Computed values

formula & case & functional & remark & quadrupole coupling C_Q of ¹¹⁵In [MHz] \\
\hline
InGaZnO$_4$ with an amorphous structure & In atom (bonded to 6 O; 3.52 Å from the defect) at an O vacancy holding two H (charge 0; as two H on metals; the missing O was bonded to 2 In, 1 Ga and 1 Zn; nearest metals In at 2.1 Å, Zn at 2.2 Å, Ga at 2.3 Å, In at 2.6 Å and Zn at 3.0 Å) & HSE06 on r2SCAN geometries & such values missed their lab check, which had only other elements; a learned potential made the glass & -247 \\